Computed values

DFT (r2SCAN) gives the (Nb_Hf + Y_Hf) complex in m-hafnium dioxide (in the q = 0 charge state) a Bader charge of O (one atom 3.0 Å from the defect's centre, the higher in value of 2 sorts there) of -1.26 e, a Bader charge of Hf (one atom 3.1 Å from the defect's centre) of 2.64 e, a Bader charge of O (one atom 3.3 Å from the defect's centre) of -1.36 e, a Bader charge of O (mean over 2 atoms 3.8 Å from the defect's centre) of -1.35 e, a Bader charge of O (one atom 4.0 Å from the defect's centre) of -1.31 e and a Bader charge of O (one atom 4.2 Å from the defect's centre) of -1.35 e. DFT (r2SCAN) predicts that the (F_O + Hf_Y) complex in bixbyite yttrium(III) oxide (defect charge 0, Y site with CN = 6, host d(Y–O) = 2.25–2.33 Å) has a Bader charge of O (one atom 4.7 Å from the defect's centre) of -1.45 e. r2SCAN on r2SCAN+rVV10 geometries predicts that a surface O atom (bonded to H and Ta, and to Al of the adsorbate; 0.8 Å below the adsorbate-free surface's top heavy atom; one of 2 alike) beside the adsorbed product of the step O-H* + AlCl3 → O-AlCl2* + HCl on OH-terminated amorphous Ta₂O₅ (4.7 OH nm⁻²) (adsorbed at a surface density of 0.79 × 10¹⁴ per cm²) (remark: one small patch, and a learned potential made the glass; the surface is metastable, as it has a lower form; the product may have lower forms) has a Bader charge of O (ground state) of -1.37 e, a Bader charge of O (with the core hole, counting its charge) of -0.99 e and a range of the initial-state O 1s shifts over the like atoms (highest less lowest) of 0.19 eV. DFT (r2SCAN) predicts that the point defect Pb_Ga in beta-gallia in C2/m (defect charge -1, Ga site with CN = 6, host d(Ga–O) = 1.94–2.07 Å) has a Bader charge of O (mean over 2 atoms 2.3 Å from the defect's centre) of -1.29 e, a Bader charge of O (mean over 2 atoms 2.4 Å from the defect's centre) of -1.30 e, a Bader charge of O (mean over 2 atoms 2.5 Å from the defect's centre) of -1.30 e, a Bader charge of O (one atom 3.0 Å from the defect's centre) of -1.30 e, a Bader charge of Ga (mean over 2 atoms 3.1 Å from the defect's centre) of 1.99 e and a Bader charge of Ga (mean over 2 atoms 3.2 Å from the defect's centre) of 1.89 e. r2SCAN on r2SCAN+rVV10 geometries predicts that a surface O atom (bonded to 3 In; accepting an H bond from N; 0.4 Å below the adsorbate-free surface's top heavy atom) beside reacted Hf(NEtMe)4 (turned into C12H33HfN4 (with H from the slab, on O)) on In₂O₃(111) (bixbyite, hydroxylated, bridging OH: 3.4 nm⁻²) (adsorbed at a surface density of 0.56 × 10¹⁴ per cm²) (remark: other products may be lower) has a Bader charge of O (ground state) of -1.26 e and a Bader charge of O (with the core hole, counting its charge) of -0.81 e. DFT (r2SCAN) predicts that the (C_O + La_Zr) complex in monoclinic zirconium oxide (defect charge +3, O site with CN = 3, host d(O–Zr) = 2.05–2.16 Å) has a Bader charge of O (one atom 4.3 Å from the defect's centre) of -1.31 e, a Bader charge of O (one atom 4.6 Å from the defect's centre) of -1.33 e, a Bader charge of O (one atom 5.1 Å from the defect's centre) of -1.34 e and a Bader charge of O (one atom 5.2 Å from the defect's centre) of -1.33 e. r2SCAN on r2SCAN+rVV10 geometries gives a surface O atom (bonded to Ga, and to In of the adsorbate; level with the adsorbate-free surface's top heavy atom) beside the adsorbed product of the step O-H* + InMe3 → O-InMe2* + CH4 on GaAs(110), with one OH on each top Ga and one H on each top As (coverage 0.74 per nm²) (remark: the surface is metastable, as it has a lower form; the product may have lower forms) a Bader charge of O (ground state) of -1.24 e and a Bader charge of O (with the core hole, counting its charge) of -0.77 e. DFT (r2SCAN) predicts that the (Ti_Hf + Vac_Hf) complex in hafnon (hafnium orthosilicate) (in the q = 0 charge state) has a Bader charge of O (one atom 3.1 Å from the defect's centre) of -0.85 e, a Bader charge of O (mean over 2 atoms 3.4 Å from the defect's centre) of -1.45 e, a Bader charge of O (one atom 3.7 Å from the defect's centre) of -1.45 e, a Bader charge of Si (one atom 3.8 Å from the defect's centre) of 3.18 e, a Bader charge of O (one atom 3.8 Å from the defect's centre) of -1.44 e and a Bader charge of O (one atom 4.0 Å from the defect's centre) of -1.43 e. DFT (r2SCAN) gives an added O atom (bonded to 4 Pt at 2.00 to 2.07 Å; 2.9 Å into the electrode from the electrode's outer plane) at interstitial O (2.9 Å into the electrode from the electrode's outer plane) in a stack of Pt(111)/a-HfO₂/Pt(111) (remark: one small model of the interface; the stack has a lower, rebuilt form; includes a wider rearrangement of the stack) a Bader charge of O (ground state) of -0.81 e. r2SCAN on r2SCAN+rVV10 geometries predicts that a surface O atom (bonded to 3 Cu, and to Si of the adsorbate; 0.3 Å above the adsorbate-free surface's top heavy atom) beside reacted Si2Cl6 (split into Cl4Si2 (on Cu and O) and 2 × Cl (on Cu)) on clean Cu₂O(111) surface (adsorbed at a surface density of 0.81 × 10¹⁴ per cm²) (remark: another termination may be more stable; the surface is metastable, as it has a lower form; other products may be lower) has a Bader charge of O (ground state) of -1.44 e. r2SCAN on r2SCAN+rVV10 geometries gives a surface O atom (bonded to H and Sn, and to Zn of the adsorbate; 0.1 Å above the adsorbate-free surface's top heavy atom; one of 2 alike) beside the adsorbed product of the step O-H* + O-ZnEt* → (O)2Zn* + C2H6 (earlier: ZnEt2 binds at O-H and loses Et as C2H6) on hydroxylated rutile SnO2(110), with 4.7 terminal OH and 4.7 bridging OH per nm² (coverage 0.78 per nm²) (remark: the product may have lower forms) a Bader charge of O (ground state) of -1.26 e, a Bader charge of O (with the core hole, counting its charge) of -0.83 e and a range of the initial-state O 1s shifts over the like atoms (highest less lowest) of 0.16 eV. r2SCAN on r2SCAN+rVV10 geometries predicts that an O atom (bonded to C, and to 3 Co of the surface) of intact adsorbed CF3COOH on adsorbate-free Co(0001) (adsorbed at a surface density of 1.19 × 10¹⁴ per cm²) has a Bader charge of O (ground state) of -1.12 e, a Bader charge of O (with the core hole, counting its charge) of -0.74 e, a local spin moment of O (ground state) of 0.12 μB, a local spin moment of O (with the core hole) of 0.04 μB and an adsorbate's gain of Bader electrons with the core hole (which overstates the charge transfer) of 0.67. DFT (r2SCAN) gives Zr on La's site next to interstitial H in hexagonal La2O3 in P-3m1 (charge 0, on the O site with 4 La at 2.37 to 2.45 Å, atom: O with 4 La at 2.31 to 2.58 Å and 3 O at 2.85 to 2.88 Å, part of the defect) a Bader charge of O (ground state) of -1.36 e. r2SCAN on r2SCAN+rVV10 geometries gives an O atom (in C4H13N2OTi; bonded to H and Ti; donating an H bond to O) of the adsorbed product of the step O-Ti(NMe2)3* + OH → O-Ti(NMe2)2(OH)* + NMe2 (earlier: Ti(NMe2)4 binds at O-H and loses NMe2 as HNMe2) on hydroxylated anatase TiO₂(001) at a terminal OH coverage of 4.7 nm⁻² (adsorbed at a surface density of 0.78 × 10¹⁴ per cm²) (remark: the real surface's full reconstruction is left out; the product may have lower forms) a Bader charge of O (ground state) of -1.25 e, a Bader charge of O (with the core hole, counting its charge) of -0.76 e and an adsorbate's gain of Bader electrons with the core hole (which overstates the charge transfer) of 0.14. r2SCAN on r2SCAN+rVV10 geometries predicts that a surface O atom (bonded to Si, and to Sb of the adsorbate; 0.3 Å below the adsorbate-free surface's top heavy atom) beside the adsorbed product of the step O-Sb(NMe2)2* + H → O-Sb(NMe2)* + HNMe2 (earlier: Sb(NMe2)3 binds at O-H and loses NMe2 as HNMe2) on α-cristobalite SiO₂(101) with 4.9 Q³ silanols/nm² (adsorbed at a surface density of 0.61 × 10¹⁴ per cm²) (remark: the product may have lower forms; less sure, as electrons probably drifted into a level that the hole pulls down) has a Bader charge of O (with the core hole, counting its charge) of -0.87 e. r2SCAN on r2SCAN+rVV10 geometries gives an O atom (bonded to 3 Ta of the surface) of adsorbed atomic O on adsorbate-free Ta(110) (adsorbed at a surface density of 0.81 × 10¹⁴ per cm²) a Bader charge of O (ground state) of -1.24 e, a Bader charge of O (with the core hole, counting its charge) of -0.81 e and an adsorbate's gain of Bader electrons with the core hole (which overstates the charge transfer) of 0.57. DFT (r2SCAN) gives migration of the O interstitial in orthorhombic nickel monosilicide in Pnma (highest-lying saddle-point configuration for oxygen migration in the [010] direction, with 2 Si and 2 Ni beside the migrating atom) a Bader charge of O of -1.64 e and a Bader volume of O of 9.8 Å³. r2SCAN on r2SCAN+rVV10 geometries gives an O atom (in C3H7O; bonded to C, and to Ti of the surface) of the adsorbed product of the step Ti(OiPr)4 → Ti(OiPr)3* + OiPr* on clean TiN(100) surface (adsorbed at a surface density of 0.86 × 10¹⁴ per cm²) (remark: not fully relaxed in its magnetic state; the product may have lower forms; the hole is probably overscreened in this small cell) a Bader charge of O (with the core hole, counting its charge) of -0.73 e and an adsorbate's gain of Bader electrons with the core hole (which overstates the charge transfer) of 0.52. r2SCAN on r2SCAN+rVV10 geometries predicts that a surface O atom (bonded to 2 Zn, and to In of the adsorbate; 0.2 Å above the adsorbate-free surface's top heavy atom) beside the adsorbed product of the step O-InEt2* + H2O → O-InEt(OH)* + C2H6 (earlier: InEt3 binds at O-H and loses Et as C2H6) on hydroxylated wurtzite ZnO(0001) (5.6 bridging OH/nm²) (adsorbed at a surface density of 0.92 × 10¹⁴ per cm²) (remark: the slab has an unscreened polarization field; the product may have lower forms) has a Bader charge of O (ground state) of -1.25 e and a Bader charge of O (with the core hole, counting its charge) of -0.79 e. r2SCAN on r2SCAN+rVV10 geometries gives a surface O atom (bonded to Si, and to Ga of the adsorbate; level with the adsorbate-free surface's top heavy atom) beside the adsorbed product of the step O-H* + GaMe3 → O-GaMe2* + CH4 on Si(100)-(2×1) with one OH and one H coadsorbed on each dimer in a non-alternating arrangement along the row (adsorbed at a surface density of 0.85 × 10¹⁴ per cm²) (remark: the surface is metastable, as it has a lower form; the product may have lower forms) a Bader charge of O (ground state) of -1.50 e and a Bader charge of O (with the core hole, counting its charge) of -0.88 e. DFT (r2SCAN) predicts that an O atom (bonded to 2 Hf at 2.10 to 2.25 Å and 2 W at 2.14 to 2.28 Å; 2.9 Å from the defect's centre; 1.7 Å into the amorphous HfO2 from the electrode's outer plane) at interstitial H (1.2 Å outside the electrode's outer plane) in a stack of amorphous HfO2 between W(110) electrodes with 6.2 more O per nm² (remark: one small model of the interface; the stack has a lower, rebuilt form) has a Bader charge of O (ground state) of -1.31 e and a gain of electrons on the atom with a core hole (in the bands within about 1 eV of the Fermi level) of -0.01. DFT (r2SCAN) predicts that an O atom (bonded to 3 Zr at 2.04 to 2.16 Å; 4.5 Å into the amorphous ZrO2 from the electrode's outer plane) in a stack of Pt(111)/a-ZrO₂/Pt(111) (remark: one small model of the interface) has a Bader charge of O (ground state) of -1.27 e and a gain of electrons on the atom with a core hole (in the bands within about 1 eV of the Fermi level) of 0.00. DFT (PBEsol) predicts that an added oxygen atom in amorphous VN (begun with parallel moments, in one cell, at the most stable site, with nearby atoms V 1.92, V 1.95, V 2.00, V 2.08 Å away) (remark: a learned potential made the glass) has a Bader charge of O of -1.11 e, a rough partial volume of O of 4.3 Å³, a change in the cell's magnetic moment on adding O of -0.01 μB and a largest displacement of a host atom (one of N) of 1.27 Å. r2SCAN on r2SCAN+rVV10 geometries gives a surface O atom (bonded to Ga, and to Zr of the adsorbate; 0.6 Å below the adsorbate-free surface's top heavy atom) beside the adsorbed product of the step O-H* + O-Zr(NMe2)3* → (O)2Zr(NMe2)2* + HNMe2 (earlier: Zr(NMe2)4 binds at O-H and loses NMe2 as HNMe2) on OH-terminated amorphous InGaZnO₄ (6.9 OH nm⁻²) (adsorbed at a surface density of 0.86 × 10¹⁴ per cm²) (remark: one small patch, and a learned potential made the glass; the surface is metastable, as it has a lower form; the product may have lower forms) a Bader charge of O (ground state) of -1.25 e and a Bader charge of O (with the core hole, counting its charge) of -0.75 e.